Simulation summary

compound & symmetry & functional & mean electron mass [m_e] \\
\hline
BeHgZn2S4 & R3m & vdW-DF2 & 0.16 \\
Tl2PtCl5Br & I4mm & BEEF-vdW & 0.69 \\